Calculated properties

BEEF-vdW predicts that B substituting for O (6-fold site) in BaNb4O6 [P4/mmm] (1 in 24) has a substitution energy of 6.68 eV.
r²SCAN predicts that P substituting for Se (next to 1 Cd and 3 Hg) in Cd2Hg2Se3Te [P3m1] (1 in 12) has a substitution energy of 1.48 eV.
PET-OMat-S (machine-learned potential) predicts that Rb-site K (5-fold site) in monoclinic Rb₂SiS₃ [C2/m, No. 12] (site fraction 1/12) has a substitution energy of 0.04 eV.
PET-OMAD-S (machine-learned potential) gives a substitutional Ga impurity at the Cd site (Ga_Cd) in CdInSbSe [R3m, No. 160] (1 in 7) a substitution energy of 0.48 eV.
HSE06 predicts that a substitutional Zn impurity at the Ni site (Zn_Ni) in Ti3Ni intermetallic [Pm-3n, No. 223] (1 in 8) has a substitution energy of 0.09 eV.
SOGGA predicts that a substitutional Sb impurity at the In site (Sb_In) (next to 2 P and 2 Te) in AgIn3P2Te2 [P-4m2, No. 115] (1 in 12) (remark: doubtful: it includes the strain energy of another functional's geometry) has a substitution energy of 1.67 eV.
r²SCAN gives a substitutional Ta impurity at the Hf site (Ta_Hf) (site 2 of 2) in HfAs (hafnium arsenide) [R3m, No. 160] (1 in 14) a substitution energy of 1.69 eV.
PBEsol gives Ag substituting for Rh in Sc4Rh2CoZn [R-3m] (1 in 8) a substitution energy of 1.40 eV.
HSE06 predicts that In substituting for Ge (site 2 of 2) in SnGeTe2 [Pm] (1 in 8) (remark: doubtful: it includes the strain energy of another functional's geometry) has a substitution energy of -0.49 eV.
r²SCAN predicts that a substitutional Te impurity at the S site (Te_S) in orthorhombic AgCNS [Pnnm, No. 58] (1 in 8) has a substitution energy of 0.79 eV.
PBEsol gives a substitutional Pb impurity at the In site (Pb_In) (site 2 of 2) in Mg5In4Ga intermetallic [P4/mmm, No. 123] (1 in 16) (remark: doubtful) a substitution energy of 0.12 eV.
HSE06 gives a substitutional Hf impurity at the Nb site (Hf_Nb) (site 2 of 2) in bismuth niobate [P-1, No. 2] (1 in 4) (remark: doubtful: it includes the strain energy of another functional's geometry) a substitution energy of 0.24 eV.
PBEsol predicts that Pb substituting for In (site 4 of 5) in In5GaTe4Se2 [P3m1] (1 in 15) has a substitution energy of 0.07 eV.
LDA predicts that a substitutional Cu impurity at the Ir site (Cu_Ir) (next to 2 In and 10 Ir) in Ir8In intermetallic [I4/mmm, No. 139] (1 in 24) (remark: doubtful: it includes the strain energy of another functional's geometry) has a substitution energy of 0.13 eV.
r²SCAN predicts that a substitutional Sn impurity at the Ga site (Sn_Ga) (next to 1 As and 3 P) in InGa3P3As [Amm2, No. 38] (1 in 12) (remark: doubtful) has a substitution energy of 1.79 eV.
r2SCAN+rVV10 predicts that a substitutional Cd impurity at the Ag site (Cd_Ag) in AgCuAsO4 [I-4, No. 82] (1 in 4) has a substitution energy of -1.46 eV.
r2SCAN+D3(BJ) predicts that Al substituting for Ge in NaGeSbO5 [C2/c] (1 in 6) has a substitution energy of -0.94 eV.
HSE06 predicts that Pb substituting for Mg in MgLaPd4In2 [R-3m] (1 in 4) has a substitution energy of 1.49 eV.
WC predicts that a substitutional Se impurity at the As site (Se_As) (site 4 of 4) in In2Ga3AlAs6 (indium gallium aluminum arsenide) [Pmm2, No. 25] (1 in 12) (remark: doubtful: it includes the strain energy of another functional's geometry) has a substitution energy of -0.07 eV.
PBEsol predicts that a substitutional Cd impurity at the Al site (Cd_Al) in Hf6PtAl2 intermetallic [P-62m, No. 189] (1 in 6) has a substitution energy of 1.19 eV.
PBEsol predicts that a substitutional Cl impurity at the O site (Cl_O) (site 3 of 4) in tetragonal gadolinium molybdate (1 in 24) has a substitution energy of 2.77 eV.
PBEsol predicts that a substitutional In impurity at the Cd site (In_Cd) (site 2 of 2) in BeCd3O4 (beryllium cadmium oxide) [Pmn2_1, No. 31] (1 in 12) has a substitution energy of -0.93 eV.
r2SCAN-L gives Ir substituting for W in WAl5 [P6322] (1 in 8) (remark: doubtful: it includes the strain energy of another functional's geometry) a substitution energy of -0.75 eV.
rev-vdW-DF2 predicts that Cl substituting for Se (site 1 of 3) in monoclinic As2Se3 [P21/c] (1 in 24) (remark: doubtful: it includes the strain energy of another functional's geometry) has a substitution energy of 0.06 eV.